First-principles data

Calculations on bismuth tungsten oxide (Bi2WO6) in Aea2 (at 4 GPa) with DFT-r2SCAN yield a lowest optical phonon at the zone centre (negative if imaginary) of -86.43 cm⁻¹, a mean electronic relative permittivity of 5.909 and a long-wavelength refractive index (mean over directions) of 2.431.

Calculations on Cd3HgS2Te2 in P3m1 (+2% uniaxial strain along [0001], other dimensions held) with N12 yield a lowest optical phonon at the zone centre (negative if imaginary) of 22.04 cm⁻¹.

With DFT-PBEsol, we obtain for MoP in Cmcm a density of states within about 0.2 eV of the Fermi level of 0.605 states/eV per atom and a mean Fermi velocity of 5.033 10⁵ m/s.

Calculations on Ga2BAlN3Sb in Pm with DFT-HSE06 yield a theoretical band gap of 0.00 eV.

Calculations on ordered Ge0.25Si0.75 in P-4m2 (at 2 GPa) with DFT-r2SCAN yield a volume of 20.3 Å³/atom.

Calculations on MgNiCuZn in F-43m (at 5 GPa) with DFT (LDA) (remark: without LO-TO splitting) yield a highest zone-center phonon of 347 cm-1.

With DFT-HSE06, we obtain for MnZn2CoSe4 in P-42m (+0.75% uniaxial strain along [001]) a volume of 24.4 Å³/atom.

With DFT-PBEsol, we obtain for BiAlTe3 in P2_1/m a volume of 36.2 Å³/atom.